* rutile GeO2 (P42/mnm), Cd on Ge's site, charge -2, atom: O with 2 Ge at 1.79 to 1.80 Å and 1 Cd at 2.14 Å, 2.1 Å from the defect: r2SCAN QTAIM atomic charge of O in the ground state -1.31 e, Bader charge difference Δq of O (defective minus pristine crystal) -0.02 e
* bare (100)-oriented germanium surface with asymmetric dimers in a primitive (2×2) pattern, O atom (bonded to C, and to Ge of the surface) of intact adsorbed EtCOOH, surface coverage 0.78 nm⁻²: r2SCAN on r2SCAN+rVV10 geometries atoms-in-molecules (AIM) charge on O in the ground state -1.23 e